First-principles data

We ran r2SCAN on Br3CoRb (P6_3/mmc) and found that its formation energy is -1.21 eV/atom.
We ran r2SCAN+rVV10 on Co2LiO4 spinel and found that its formation energy is -1.56 eV/atom.
We ran r2SCAN on CeCoZn (Pnma) and found that its formation energy is -0.18 eV/atom.
We ran r2SCAN+rVV10 on BiCaNa (F-43m) and found that its formation energy is -0.82 eV/atom.
We ran r2SCAN on Eu2NO (P4/mmm) and found that its formation energy is -2.15 eV/atom.
We ran HSE06 on B8 manganese monoxide and found that its formation energy is -1.79 eV/atom. In the lab, MnO (rock-salt, Fm-3m) shows a formation enthalpy of -384.8 kJ/mol, or -1.994 eV/atom (298 K).
When C2Ni4Zr (P4_2/mnm) is calculated with r2SCAN, the formation energy is -0.03 eV/atom.
When Al7Ca4F33Na4 (I4/mmm) is calculated with r2SCAN, the formation energy is -3.82 eV/atom.